DFT results

[RPBE] (-6 6 5)/(-7 7 1) asymmetric tilt grain boundary with a 24.7° misorientation about [110] in fcc Cu (remark: not checked against measurements; a lower structure may exist; may depend on the cell's size): GBE = 0.71 J m⁻²
[r2SCAN meta-GGA] Σ31 (7-32)[11-2] symmetric tilt grain boundary in fcc Ir (remark: this method missed its lab check): GBE = 1.706 J m⁻², interface excess volume per area = 0.26 Å
[RPBE] Σ9 (7 7 10)/(-1 -1 14)[1-10] asymmetric tilt grain boundary in bcc W (remark: the same calculation in r2SCAN missed its lab check): grain boundary formation energy = 2.571 J m⁻²
[RPBE] the Σ33 (714)[11-2] symmetric tilt grain boundary in fcc Rh (remark: the same calculation in r2SCAN missed its lab check): grain boundary formation energy = 1.420 J m⁻²
[DFT (PBEsol)] asymmetric 12.7° tilt grain boundary about [110], (-6 6 7)/(-7 7 5) in bcc Mo (remark: not checked against measurements): GBE = 1.36 J m⁻²